Calculated properties

1. KAs3O4Cl2 (space group P1): r²SCANh calculated least direct gap 5.01 eV, density 2.86 g/cm³, energy above competing phases 39 meV/atom
2. Rb6AsI3 (space group R-3c): r²SCAN+rVV10 calculated band gap 0.3 eV
3. PdCl2 (space group C2/m): r2SCAN meta-GGA calculated least direct gap 1.37 eV
4. Ca2ErRh2 (space group Immm): r2SCAN meta-GGA (remark: 4f moments left out) magnetic moment 0.0 μB per atom